{"formula": "gas-phase ion-pair formation e⁻ + ScCp2Br → ScCp2⁺ + Br⁻ + e⁻", "xc": "PBE0-D3(BJ)//ωB97X-D3(BJ)", "remark": "not checked against measurements", "thermochemical threshold energy at 0 K [eV]": 6.23}
{"formula": "Ti(NMe2)4 adsorbed on fluorinated rutile TiO2(110), with 5.2 terminal F and 5.2 bridging F per nm²", "case": "coverage 0.87 per nm², reacted: its Ti on 2 F, rearranged, and in the adsorbate 1 N-N bond formed", "xc": "HSE06-D3//r2SCAN+rVV10", "remark": "not checked against measurements; electrons probably enter the slab's conduction band, so it's sensitive to the cell and method; depends on the slab's thickness; the surface is metastable, as it has a lower form; other products may be lower", "reactive adsorption energy from the gas (negative if exothermic) [eV]": -2.43}
{"formula": "amorphous In-Ga-Zn-O (In:Ga:Zn = 2:1:1)", "case": "Ga atom (bonded to 4 O; 2.72 Å from the defect) at an O vacancy (charge +2; the missing O was bonded to 2 Ga and 1 Zn; nearest metals Ga at 1.8 Å, Zn at 1.9 Å, Ga at 2.7 Å, Ga at 2.7 Å and Ga at 3.4 Å)", "xc": "HSE06 on r2SCAN geometries", "remark": "such values missed their lab check; a learned potential made the glass", "quadrupole coupling C_Q of ⁷¹Ga [MHz]": 33.3}
{"formula": "amorphous In-Ga-Zn-O (In:Ga:Zn = 2:1:3)", "case": "O atom (bonded to 3 In and 1 Zn; 3.17 Å from the defect) at an O vacancy holding two H (charge +2; as one H on metal and a hydroxyl; the missing O was bonded to 2 In and 2 Zn; nearest metals In at 2.1 Å, In at 2.2 Å, Zn at 2.6 Å, Zn at 3.1 Å and Zn at 3.2 Å)", "xc": "r²SCAN", "remark": "such values missed their lab check; a learned potential made the glass", "quadrupole coupling C_Q of ¹⁷O [MHz]": 2.10, "field-gradient asymmetry η": 0.51}
{"formula": "the gas-phase oxidative addition Ru(C6H6) + HBr → RuH(C6H6)Br", "xc": "ωB97X-D3(BJ)", "Br-H distance (reacting bond in the second reactant) [Å]": 1.42, "Br-H Mayer bond order (reacting bond in the second reactant)": 0.99, "Hirshfeld charge on the Br in the second reactant [e]": -0.10}
{"formula": "Zn/Ti co-substituted AlN in the layered hexagonal phase, kept flat, with cation-site fractions of 8.33% and 8.33%, respectively", "case": "Al40Zn4Ti4N48 SQS supercell, one configuration, coherent with wurtzite (0001) at 0% biaxial strain", "xc": "r2SCAN+rVV10", "remark": "not checked against measurements", "lattice constant a [Å]": 3.137, "lattice constant c [Å]": 4.460}
{"formula": "HfC", "sg": "Fm-3m", "case": "substitutional Mo on the Hf site", "xc": "PBEsol on r2SCAN geometries", "remark": "not checked against measurements", "solution energy (against bulk Mo and bulk Hf) [eV]": 2.00}
{"formula": "the gas-phase ion-pair formation e⁻ + Ir(NMe2)3 → Ir(NMe2)2⁻ + NMe2⁺ (rearranged) + e⁻", "xc": "B2GP-PLYP-D3(BJ)//ωB97X-D3(BJ)", "remark": "not checked against measurements", "thermochemical threshold energy at 0 K [eV]": 7.77}
{"formula": "dissociation of AlCl3* into AlCl2* and Cl* on the Al-terminated RuAl(100) surface precovered with 14.9 Al atoms/nm²", "case": "surface cell area 1.07 nm²", "xc": "rev-vdW-DF2", "remark": "the layer is metastable", "Al-Cl distance in the transition state (breaking bond) [Å]": 3.35, "magnitude of the transition state's imaginary frequency (rigid slab) [cm-1]": 54, "zero-point correction to the forward barrier [eV]": -0.01}
{"formula": "fluorinated alpha-Al2O3(0001), 15.3 F/nm²", "case": "ligand transfer F* + Al(CH3)3 → CH3* + AlF(CH3)2, which hands CH3 to a top Al atom (originally bonded to 3 O and 3 F; already with 2 CH3 in place of as many F), 1.37 nm² surface cell", "xc": "ωB97M-V//r2SCAN+rVV10", "remark": "not checked against measurements; a surface atom is also pulled from its site; other bonds change too", "reaction energy (from the separated reactants to the separated products) [eV]": 1.58, "reaction energy (from the separated reactants to the adsorbed products, before desorption) [eV]": 0.40, "desorption energy of the gaseous product [eV]": 1.18}
{"formula": "diamond cubic Si", "sg": "Fd-3m", "case": "Au on Si's site next to Sb on Si's site, charge +1, spin 1/2, about Cs symmetry, nucleus: Si with 4 Si at 2.35 to 2.36 Å, 3.77 Å from the atom with the most spin, mean of 2 alike", "xc": "PBEsol on HSE06 geometries", "remark": "the ground state is unsure; the isotropic part lacks core polarization", "isotropic ²⁹Si hyperfine coupling a [MHz]": -16.8, "axial ²⁹Si hyperfine coupling b (A∥ = a + 2b) [MHz]": -4.16}
{"formula": "4H-SiC", "sg": "P63mc", "case": "Mg on Si's site next to interstitial C, 4H polytype, charge +1, spin 1/2, on the quasi-cubic site of Si, about Cs symmetry, nucleus: C with 4 Si at 1.88 to 1.89 Å, 4.14 Å from the atom with the most spin", "xc": "HSE06", "principal ¹³C hyperfine value (smallest in size) [MHz]": 16.6, "principal ¹³C hyperfine value (middle in size) [MHz]": 16.9, "principal ¹³C hyperfine value (largest in size) [MHz]": 26.8, "core-polarization part of the isotropic ¹³C hyperfine coupling [MHz]": -3.25}